{"formula": "H2_ads → 2 H_ads on Mo(321) (N(CH3)2 precoverage = 3.6 nm⁻²)", "case": "1.11 nm² cell", "xc": "optB88-vdW//rev-vdW-DF2", "remark": "the same calculation in rev-vdW-DF2 missed its lab check on clean surfaces' barriers; an adsorbed state may be short-lived; it may split as it lands", "forward barrier Ea,fwd, referenced to the adsorbed reactant [eV]": 0.05}
{"formula": "amorphous GeO2", "case": "reaction Ge-O + NH3 → Ge-NH2 + H-O of one molecule with one Ge-O bond, at one 1.76 Å bond picked as typical, with the attacked Ge bonded to O at 1.74, O at 1.75, O at 1.76 and O at 1.77 Å, and the leaving O to 2 Ge at an angle of 126° to the bond", "xc": "r2SCAN+rVV10", "remark": "a learned potential made the glass; other bonds change too; the highest of 2 saddles; rough, as the saddle's unstable mode wasn't resolved; the attacked bond doesn't fully break; a higher saddle may lie on the way", "zero-point vibrational energy (ZPVE) correction to the saddle-point energy relative to the free molecule and the gas-free glass [eV]": 0.08}
{"formula": "CH2CH2OH adsorbate on Ru(0001) predosed with 0.6 p-cymene per square nanometre", "case": "1.59 nm² cell, cymene: p-cymene", "xc": "RPBE//rev-vdW-DF2", "remark": "the same calculation in rev-vdW-DF2 missed its lab check on clean surfaces", "ΔE_form with CH4, H2O and H2 gases as the energy reference [eV]": 2.63}
{"formula": "gas-phase dissociative electron attachment e⁻ + RhCp(vtms) → Rh(vtms)⁻ + Cp", "case": "vtms: vinyltrimethylsilane", "xc": "B2GP-PLYP-D3(BJ)//ωB97X-D3(BJ)", "remark": "not checked against measurements", "thermodynamic energy threshold E_thr at 0 K [eV]": 2.78}
{"formula": "free-standing (001) slab of polar orthorhombic (Pca21) ZrO2 with 6 cation layers", "case": "polar axis c, 1×2 cell, with 3 × (F⁻ added on the positive face and O replaced by F on the negative face) per 53 Å² cell", "xc": "LDA on r2SCAN+rVV10 geometries", "remark": "not checked against measurements; it may have no barrier to the lower form; only metastable", "vacuum level of the positively polarized surface relative to the negatively polarized surface [eV]": -0.31}
{"formula": "α-cristobalite SiO2(101) with 4.9 single silanols per nm²", "case": "band of the C-H stretch of CH3 bonded to N (one mode per cell) at the reacting site after the step O-H* + HfCp(NMe2)3 → O-Hf(NMe2)3* + CpH, 1.6 nm² cell", "xc": "DFT (PBEsol)", "remark": "such values missed their lab check in r2SCAN+rVV10; the product may have lower forms", "ω_harm [cm-1]": 3057}
{"formula": "amorphous ternary oxide containing indium and gallium in a mole ratio of 3 to 1", "case": "In atom (bonded to 6 O at 2.13 to 2.33 Å), defect-free, quenched sample 7", "xc": "r2SCAN meta-GGA", "remark": "such values missed their lab check, which had only other elements; a learned potential made the glass; the sign means little, as η is near 1", "¹¹⁵In NMR quadrupolar coupling parameter C_Q [MHz]": 206, "ηQ": 0.91}
{"formula": "rhombohedral yttrium oxide fluoride", "sg": "R-3m", "case": "point defect Nb_Y", "xc": "HSE06 hybrid DFT", "remark": "a charge may not be stable; the carriers may be the host's own; a further charge may be stable", "lowest stable charge state q [e]": -3}
{"formula": "titanium disilicide", "sg": "Cmcm", "case": "Ca diffusion via vacancies, on Si's site, paired with a vacancy of Si, axes a < c < b", "xc": "r2SCAN meta-GGA", "remark": "not checked against measurements; activation energies built on it missed their lab check", "migration energy along [100] [eV]": 1.89, "upper estimate of the hopping barrier for two-dimensional migration within the (010) plane [eV]": 2.03, "upper limit on the migration energy for diffusion in all three dimensions [eV]": 3.26, "energy of the highest solute–vacancy exchange transition state above the lowest-energy solute–vacancy pair [eV]": 1.89}
{"formula": "Si0.5Ge0.5(100)-(2×1), with one H on each dimer atom", "case": "etch step (*Ge)(*Si)Ge(OH)2 + H2O(g) + H2O(g) → (*Si)Ge(OH)3 + *GeH + H2O(g) (H2O breaking the Ge-Ge back bond, with a second H2O as the proton's relay; once the site has reacted with 1 H2O), at the Ge that starts bonded to O at 1.79, O at 1.80, Si at 2.40 and Ge at 2.44 Å, whose 2.44 Å bond breaks, 1.22 nm² cell", "xc": "transition-state theory on rev-vdW-DF2//r2SCAN+rVV10", "remark": "r2SCAN+rVV10 missed its lab check on barriers; one random arrangement of the alloy", "log base 10 of the per-second reaction rate constant of the adsorbed species at 25 °C": -22.9, "log base 10 of the per-second reaction rate constant of the adsorbed species at 250 °C": -8.2, "log base 10 of the per-second reaction rate constant of the adsorbed species at 600 °C": -0.3}
{"formula": "amorphous ternary oxide containing gallium and zinc in a mole ratio of 5 to 1", "case": "O atom (bonded to 2 Ga and 2 Zn at 1.87 to 2.22 Å), defect-free, quenched sample 5", "xc": "r2SCAN meta-GGA", "remark": "such values missed their lab check; a learned potential made the glass; the sign means little, as η is near 1", "NQCC C_Q for ¹⁷O [MHz]": -3.33, "ηQ": 0.99}
{"formula": "cleavage of the Ti–O bond by HF in water for the Ti(OH)3-OTi(OH)3 cluster model of TiO2", "case": "2 further explicit waters, etchant at 1 mol/L, a path on which the metal first binds the new group", "xc": "ωB97M-V/SMD//B3LYP-D4", "remark": "this method missed its lab check; the metal has fewer neighbors than in many solids, so may react far more easily than its film; the metal may hold too few waters; ωB97M-V's barriers on metals are below measured ones; forms with a further bridge, which can be much lower, were left out", "activation free energy at 25 °C (largest rise from the reactants or any earlier minimum) [kJ/mol]": 52.9, "log₁₀(k_TST/s⁻¹) per bond (25 °C, [etchant] = 1 M)": 3.5}
{"formula": "shorted capacitor of tetragonal (P4mm) PbTiO3 (001) between Ru(0001) electrodes", "case": "11 cation planes thick, ending in TiO2, hcp Ru strained to fit the film, abrupt single-domain model", "xc": "HSE06 band edges on the r2SCAN+rVV10 line-up", "remark": "this method missed its lab check; a band edge is near the Fermi level in r2SCAN+rVV10, so carriers may spill into the film; electrons in the film probably pin an interface's barrier", "n-type SBH (polarization away from the interface) [eV]": 0.72, "Schottky barrier for electrons ΦBn (P toward the contact) [eV]": 0.54, "hole Schottky barrier height with polarization pointing away from the interface [eV]": 2.21, "hole Schottky barrier height with polarization pointing toward the interface [eV]": 2.39}
{"formula": "cubic Y2O3", "sg": "Ia-3", "case": "vanadium (V, which isn't a vacancy) on Y's site, in its lowest form at each charge", "xc": "DD-r2SCAN", "remark": "the supercell may bias an open shell's anisotropy; not checked against measurements", "formation energy sensitivity to equibiaxial tensile strain in the (001) plane for the defect with charge 0, ∂E_form/∂ε [meV/%]": 120, "strain sensitivity of the defect formation energy under [110] uniaxial tensile stress, signed minimum over orientations (q = 0) [meV/%]": 37, "strain derivative of the defect formation energy for uniaxial stress along [110] (tensile strain positive), charge state 0, maximum over defect orientations [meV/%]": 60}
{"formula": "amorphous 10:1:1 indium-gallium-zinc oxide", "case": "Zn atom (neighbours O at 1.94, 1.94, 1.96 and 2.17 Å; nearest metal In at 2.97 Å; 2.18 Å from the defect) at an O vacancy (charge +2; the missing O was bonded to 2 In and 2 Zn; nearest metals Zn at 2.2 Å, In at 2.3 Å, In at 2.5 Å, Zn at 2.5 Å and In at 3.4 Å)", "xc": "r2SCAN ΔSCF", "remark": "not checked against measurements; a learned potential made the glass; without the cell's charged background, about 0.2 eV higher per unit of positive charge", "XPS chemical shift ΔEb of the Zn 2p level relative to its mean in the defect-free film [eV]": 0.36}
{"formula": "bare Co(0001) slab", "case": "surface Co atom (bonded to 9 Co, and to N of the adsorbate; 0.2 Å above the adsorbate-free surface's top heavy atom; one of 2 alike) beside intact adsorbed N2O, coverage 1.19 per nm²", "xc": "RPBE ΔSCF on r2SCAN+rVV10 geometries", "remark": "its calibration, in a metal, may not carry over; at best metastable, as a reacted form is lower; about the mean of a spin-split line", "Co 2p3/2 binding energy (referenced to the Fermi level, calibrated to one measured line) [eV]": 778.18}